When PbHgF₄ (I4/mcm) is calculated with DFT (r2SCAN), the E_form is -2.09 eV atom⁻¹.